Within BLYP, neutral hydrogen in an interstitial position in Cr2Nb2CN (P2_1/m, monoclinic) (24-atom cell, from the pure elements) (remark: doubtful: it includes the strain energy of another functional's geometry) is found to have a formation energy of 0.51 eV.

Within PET-MAD-S 1.6 (machine-learned potential), neutral antisite silicon on the germanium sublattice (next to 2 Ge and 2 Si) in ordered Ge0.75Si0.25 (Imm2, orthorhombic) (32-atom cell, Ge-rich) is found to have a formation energy of -0.07 eV.